Calculated properties

formula, symmetry, system, theory, remark, result
wurtzite AlN, P6₃mc, "zirconium incorporated on the aluminum sublattice paired with gallium incorporated on the aluminum sublattice, charge 0, spin 1/2, about Cs symmetry, nucleus: Al with 4 N at 1.87 to 1.93 Å, 2.93 Å from the atom with the most spin, mean of 2 alike", HSE06, -, ²⁷Al quadrupolar coupling constant -4.15 MHz; quadrupole asymmetry parameter 0.54; Voronoi spin population of the atom 0.022 electrons; PAW-sphere p spin population of the atom 0.001 electrons; d contribution to the site's PAW-sphere spin magnetisation 0.003 electrons
α-Al₂O₃, -, "oxygen self-interstitial paired with yttrium incorporated on the aluminum sublattice, charge -1, spin 1/2, about C1 symmetry, nucleus: Al with 6 O at 1.84 to 2.02 Å, 1.84 Å from the atom with the most spin", PBEsol on HSE06 geometries, this charge is never the stable one, ²⁷Al quadrupolar coupling constant -5.06 MHz; Voronoi spin population of the atom -0.004 electrons